First-principles data

compound  space group  case  method  Seebeck coefficient with 10¹⁹ electrons per cm³ at 300 K, with scattering in proportion to the density of states [μV/K]  Seebeck coefficient with 10¹⁹ holes per cm³ at 300 K, with scattering in proportion to the density of states [μV/K]
SnAg2Se3  Cc  temperature: 300, doping: 19  scattering in proportion to the density of states in r2SCAN with spin-orbit coupling  -74  289